First-principles data

formula  symmetry  case  theory  remark  result
Ni1 P1 Se3  R3, no. 146  (0001) biaxial strain, ε = -0.75%  rev-vdW-DF2  doubtful: the gap is so narrow that the bands may be inverted  electron band mass 0.56 mₑ
N2 Ta1 Ti1  P-3m1, no. 164  -  PBEsol  -  heat of formation -1.40 eV per atom